First-principles data

Calculations on a (0001) slab of GeAs4Te7 in P-3m1, trigonal with HSE06, as a correction to r²SCAN+rVV10 yield a HSE06 ionisation potential (IP) for the lowest-energy facet of 4.69 eV and an E_vac − EC (HSE06) of 4.29 eV.

Calculations on a (010) slab of Ba5In4Te4S7 in Imm2, orthorhombic with HSE06, as a correction to r²SCAN+rVV10 yield a HSE06 ionisation potential (IP) for the lowest-energy facet of 5.72 eV and an E_vac − EC (HSE06) of 3.67 eV.

With HSE06, as a correction to r²SCAN+rVV10, we obtain for a (110) slab of Cu3TaTe2Se2 in Cmm2, orthorhombic a HSE06 ionisation potential (IP) for the lowest-energy facet of 4.70 eV and an E_vac − EC (HSE06) of 2.92 eV.

Calculations on a (10-12) slab of HoCuSeS in P3m1, trigonal with HSE06, with the vacuum from r²SCAN+rVV10 (remark: 4f levels left out) yield a HSE06 ionisation potential (IP) for the lowest-energy facet of 5.34 eV and an E_vac − EC (HSE06) of 3.20 eV.

With HSE06, as a correction to r²SCAN+rVV10, we obtain for a (11-2) slab of Ag2HgGeTe3Se in Cm, monoclinic a HSE06 ionisation potential (IP) for the lowest-energy facet of 5.26 eV and an E_vac − EC (HSE06) of 4.65 eV.

With HSE06, as a correction to r²SCAN, we obtain for a (12-32) slab of Sn3WO6 in R-3, rhombohedral (remark: a learned potential puts a cut that couldn't be used 0.24 J/m² lower) a HSE06 ionisation potential (IP) for the lowest-energy facet of 5.20 eV and an E_vac − EC (HSE06) of 4.02 eV.

With HSE06, as a correction to r²SCAN+rVV10, we obtain for a (110) slab of Y3Au3Sb4 in I-43d, cubic (remark: about 0.4 eV less on a face of like energy) a HSE06 ionisation potential (IP) for the lowest-energy facet of 5.05 eV and an E_vac − EC (HSE06) of 4.09 eV.

Calculations on a (010) slab of wurtzite-stannite Ag2HgSnS4 with HSE06, as a correction to r²SCAN+rVV10 yield a HSE06 ionisation potential (IP) for the lowest-energy facet of 6.01 eV and an E_vac − EC (HSE06) of 4.89 eV.